Calculated properties

* the gas-phase dissociative electron attachment e⁻ + (CF3)2CHOH → (CF3)2COH⁻ + H, parent molecule: hexafluoroisopropanol: PBE0-D3(BJ)//ωB97X-D3(BJ) (remark: not checked against measurements) thermochemical threshold at 0 K 1.97 eV
* S at the Ir(111)/α-Al₂O₃(0001) coincidence interface with Al-terminated α-Al₂O₃, one impurity atom per 0.77 nm², near-coincidence match of 3:1 surface cells, in-plane rotation 30°, misfit accommodated by straining Al₂O₃ -1.1% and -1.1%: DFT-r2SCAN (remark: this method missed its lab check; an idealized interface, with no sites tried inside the Al2O3; the cell's two interfaces act on each other across the thin layer) free-surface minus interface segregation energy per solute atom (Rice-Wang, negative = embrittling), with the solute on the Ir fracture surface -3.54 eV, change in ideal work of separation per area, solute remaining on the Ir surface -0.74 J m-2
* hexagonal HfB₂, at the r2SCAN equilibrium geometry: DFT-r2SCAN ⟨v_F⟩ 10.3 ×10⁵ m/s
* rutile-phase TiO₂ containing 1 In in place of Ti and 1 F in place of O per 8 formula units, lowest-energy configuration found, relaxed to zero stress, space group Cm: r2SCAN+rVV10 (remark: not checked against measurements) average Ti bond length 1.943 Å, minimum first-shell bond length R_min of Ti 1.795 Å, ECoN(Ti) 5.7, max. Ti displacement from ideal site 0.20 Å, average In bond length 2.124 Å, minimum first-shell bond length R_min of In 2.086 Å
* O_i in a-In-Ga-O (In:Ga = 1:5), at a site where it rests at charge 0 as a peroxide ion, with O bonded to Ga at 1.96 Å, Ga at 1.98 Å, and O bonded to In at 2.06 Å, In at 2.26 Å, Fermi level at the conduction band minimum, against ½O2: DFT-r2SCAN (remark: a learned potential made the glass; not checked against measurements, and a related check on crystals missed; a single hole may be bound too weakly; one site in one model) formation energy in charge state -1 -0.03 eV
* a-InGaZnO (In:Ga:Zn = 1:3:6), Zn atom (neighbours O at 1.97, 2.00, 2.05, 2.08 and 2.15 Å; nearest metal Zn at 2.78 Å; 4.03 Å from the defect) at interstitial H (charge 0; as H on metal; nearest metals Zn at 1.7 Å, Zn at 1.7 Å, Zn at 2.6 Å, Zn at 3.3 Å and Ga at 3.4 Å): HSE06 on r2SCAN geometries (remark: a learned potential made the glass; the structure isn't a minimum in HSE06; the isotropic part lacks core polarization; this form is never the stable one in HSE06) isotropic value of the ⁶⁷Zn hyperfine A tensor -22.4 MHz, smallest-magnitude principal component of the zinc-67 hyperfine interaction -20.6 MHz, intermediate-magnitude ⁶⁷Zn A-tensor principal component -21.4 MHz, principal ⁶⁷Zn hyperfine coupling constant of largest magnitude -25.2 MHz
* CHCO adsorbed on the Ru (0001) facet: rev-vdW-DF2 smallest bond length between C of the adsorbate and Ru of the surface 2.16 Å, smallest bond length between O of the adsorbate and Ru of the surface 2.20 Å, d_C–H of the adsorbed species 1.10 Å, r(C–C) within the adsorbate 1.42 Å, d_C–O of the adsorbed species 1.27 Å
* AlN (wurtzite), B content 8.33% of cation sites, (0001)-oriented film at -1% biaxial strain, single Al₄₄B₄N₄₈ special quasirandom structure, lowest unconstrained polarization-switching path found for 48 formula units: r2SCAN+rVV10 transition-state volume per cation 19.96 Å^3, axial ratio c/a at the transition state 1.656, calculated band-gap energy (at the transition state) 4.7 eV
* CH₃ adlayer on the Ru/Si-terminated RuSi(110) surface (CsCl structure), cell cross-section 0.97 nm^2: r2SCAN+rVV10//rev-vdW-DF2 (remark: not checked against measurements; the surface itself rearranges; a forced packing, past saturation) average adsorption energy per adsorbate at a coverage of 11.3 nm⁻² (negative if bound) -1.25 eV, average adsorption energy per adsorbate at a coverage of 12.3 nm⁻² (negative if bound) -1.08 eV
* Si(001)-2×1 with adsorbed Cl on all spectator sites, band of the antisymmetric As-Cl stretch of Cl bonded to As (one mode per cell) at the reacting site after the step AsCl3(g) → AsCl2* + Cl* (at the two atoms of one dimer (bare Si and bare Si)), supercell cross-section 2.4 nm²: DFT-PBEsol (remark: the product may have lower forms) harmonic frequency ω 374 cm⁻¹
* a-InGaZnO₄ (low density, 5.53 g/cc), In atom (neighbours O at 2.10, 2.11, 2.17 and 2.24 Å; nearest metal Ga at 2.99 Å; 1.77 Å from the defect) with the most spin in its sphere at an O vacancy (charge +1; the missing O was bonded to 3 In and 1 Ga; nearest metals In at 1.8 Å, Ga at 2.0 Å, In at 2.5 Å, In at 2.6 Å and Zn at 3.2 Å): LAK on r2SCAN geometries (remark: not checked against measurements; a learned potential made the glass; the isotropic part lacks core polarization; this form is never the stable one in HSE06) ¹¹⁵In Fermi contact hyperfine coupling 1797 MHz, principal hyperfine parameter A_ii of ¹¹⁵In (smallest in magnitude) 1719 MHz, intermediate-magnitude principal value of the ¹¹⁵In hyperfine tensor 1721 MHz, principal hyperfine parameter A_ii of ¹¹⁵In (largest in magnitude) 1952 MHz
* reaction Rh(cod)(Cp)* → Rh(cod)* + (Cp)* on Rh(111) precovered with 5.1 H per nm², 1.57 nm² cell, cod: 1,5-cyclooctadiene: harmonic transition-state theory on RPBE//rev-vdW-DF2 (remark: the path may rise further; any barrier to entering the layer is left out; only an estimate, as no saddle converged; may be too fast, as any rise to the separated fragments isn't counted) log10 of the reactive sticking probability at 300 °C, assuming no blocking by the layer -15.8
* O-deficient, Pb-doped monoclinic Hf₀.₅Zr₀.₅O₂ (P21/c), 6.25% of cation sites holding Pb and 3.12% of O sites empty for charge neutrality, no applied stress, one SQS realization with cell contents Hf₁₅Zr₁₅Pb₂O₆₂: r2SCAN+rVV10 (remark: not checked against measurements) energy referenced to the polar Pca21 structure -14.9 meV per formula unit
* Mo(NH₂)Cl* dissociation to MoCl* + NH₂* on β-Mo₂N(001) (Mo/N termination): r2SCAN+rVV10//rev-vdW-DF2 (remark: the same calculation in rev-vdW-DF2 missed its lab check; the program warned about an electronic state) activation energy from the adsorbed reactant 1.20 eV
* bare CaO(100), reaction Ca* + TiCl4(g) → [1 Ti in Ca's place, with 2 Cl adsorbed]* + CaCl2(g) at a top Ca atom (originally bonded to 5 O), 1.37 nm² cell: HSE06-D3(BJ)//r2SCAN+rVV10 (remark: not checked against measurements) conversion-step reaction energy (negative = exothermic) -2.48 eV
* cubic Cu [Fm3̄m, #225]: PBEsol on rescaled r2SCAN geometries (remark: not checked against measurements) area-normalised bulk conductance in the ballistic limit ([12̄1] direction, 300 K) 1.14 ×10¹⁵ S/m²
* elementary step cyclo[CCHCH(O)CHCH]* + O* -> cyclo[CCCH(O)CHCH]* + OH* on the Mo(321) surface: optB88-vdW//rev-vdW-DF2 (remark: the same calculation in rev-vdW-DF2 missed its lab check) E_TS − E_IS, with the reactants adsorbed separately as the initial state 1.61 eV
* otherwise clean GaN(10-10), with one Al atom in the nearest like top site that isn't bonded to the site, reaction H* + H* → H2(g) (recombinative desorption) at two bonded surface atoms (Ga-H and N-H), 1.32 nm² cell: transition-state theory on ωB97M-V//r2SCAN+rVV10 (remark: r2SCAN+rVV10 missed its lab check on barriers) log k (base 10, s⁻¹), 700 °C 0.1, log k (base 10, s⁻¹), 900 °C 2.4, log k (base 10, s⁻¹), 1100 °C 4.0
* CuAu-ordered GaAlAs2 [P-4m2], Ge on Ga's site, an ordered alloy: DD-RSH-CAM (remark: not converged with the cell's size; a lower state may be missing; a charge may not be stable; this method missed its lab check) (1+/0) charge transition level above the VBM 1.75 eV, (1+/0) charge transition level below the CBM 0.29 eV, (0/1-) charge transition level above the VBM 1.92 eV, (0/1-) charge transition level below the CBM 0.12 eV
* gaseous NH2F, name: fluoroamine: ωB97M-V//ωB97X-D3(BJ) change in cation energy upon geometry optimization from the neutral structure -1.11 eV
* Mg + Tc system (two neutral atoms in free space), lowest state found, referenced to the free atoms: scalar-relativistic LDA (remark: not checked against measurements) interaction potential at an internuclear distance of 1.8 Å 2.090 eV, interaction potential at an internuclear distance of 2 Å 0.126 eV, interaction potential at an internuclear distance of 2.2 Å -0.644 eV, interaction potential at an internuclear distance of 2.4 Å -0.864 eV
* AlH(CH₃)Cl on the Al/Ni-terminated (110) surface of NiAl: RPBE//rev-vdW-DF2 (remark: the same calculation in rev-vdW-DF2 missed its lab check on binding energies) harmonic Gibbs free energy of adsorption at 10 Pa and 200 °C 0.13 eV, harmonic Gibbs free energy of adsorption at 10 Pa and 300 °C 0.39 eV, harmonic Gibbs free energy of adsorption at 10 Pa and 400 °C 0.65 eV
* θ-CuAl₂ (101)[010] STGB containing Co substituted for Al, 4.34 solute atoms/nm²: LDA + Landauer transport (remark: the same calculation in r2SCAN missed its lab check on pure metals' clean boundaries; a lower structure of the clean boundary exists; what a magnetic solute adds depends strongly on the functional; the functionals differ on the solute's moment; may not be converged; its magnetic state is unsure) spin-up channel area-specific resistance 1.75 fΩ m², specific resistance for spin-down electrons 1.75 fΩ m²
* near-interfacial V_O in model 2 of an amorphous SiO₂/InGaZnO₄ bilayer, both layers amorphous, d = 4.2 Å into a-InGaZnO₄ from interface 1, 3 Ga nearest neighbors, E_F − E_V(a-InGaZnO₄) = 0, O₂-molecule chemical potential: DFT-r2SCAN (remark: one site in one model; includes a wider rearrangement of the stack; not converged with the cell's size; a lower structure may be missing; not checked against measurements) defect formation energy in charge state +2 0.96 eV